Computed values

In2AlGaSe6 (P1) | SCAN (remark: doubtful: it includes the strain energy of another functional's geometry) | InGaSe3–InAlSe3 mixing energy (Cc endmembers as reference): 0.484 meV/atom